- trisilylamine adsorbed on fluorinated monoclinic ZrO2(-111), with 18.0 F per nm², intact molecule, surface coverage 0.75 nm^-2: r2SCAN+rVV10 (remark: the surface is metastable, as it has a lower form; a bond of the surface opens) shortest bond from adsorbate H to surface Zr 2.18 Å, largest change in Si-H bond length on adsorption 0.035 Å, largest change in Si-N bond length on adsorption -0.030 Å